Ga2O7Si2 (space group #12) / r2SCAN / density 4.47 g/cm³ / cohesive energy 5.71 eV/atom